1. SrCaTi2O6 (I-42m), +4.5% shear strain between [100] and [001]: MACE-MPA-0 (machine-learned potential) strain energy 4.411 meV atom⁻¹, τ 4.323 GPa
2. PtPdGeSi (P2$_{1}$/m), +1% biaxial strain in the (100) plane: CHGNet 0.3.0 (machine-learned potential) strain energy -16.89 meV atom⁻¹, average in-plane stress (tensile positive) -0.206 GPa
3. ordered Si$_{0.25}$Ge$_{0.75}$O$_{2}$ (Immm), +3% biaxial strain in the (001) plane: PBE+D3(BJ) strain energy 30.95 meV atom⁻¹, average in-plane stress (tensile positive) 16.66 GPa
4. Li$_{2}$NiAlO$_{4}$ (C2/m), +1.5% biaxial strain in the (001) plane: SevenNet-l3i5 (machine-learned potential) strain energy 2.582 meV atom⁻¹, average in-plane stress (tensile positive) 3.163 GPa
5. ordered CoGe$_{0.5}$Si$_{0.5}$ (P2$_{1}$), +4.5% shear strain between [001] and [010]: PET-OMat-S (machine-learned potential) strain energy 7.329 meV atom⁻¹, τ 4.457 GPa
6. MgZnO2 (Pmn21), -0.8% biaxial strain in the (001) plane: PET-OMat-S (machine-learned potential) strain energy 0.979 meV atom⁻¹, average in-plane stress (tensile positive) -1.578 GPa
7. ordered Cd$_{0.5}$Zn$_{0.5}$S (P3m1), +1% biaxial strain in the (0001) plane, other dimensions held: Stillinger-Weber (force field) strain energy 2.621 meV atom⁻¹, average in-plane stress (tensile positive) 1.862 GPa
8. Ga2TeSe (P-3m1), -3.6% uniaxial strain along [0001], other dimensions held: PBE+D3(BJ) strain energy 5.598 meV atom⁻¹, stress along the uniaxial loading direction (positive for tension) -1.854 GPa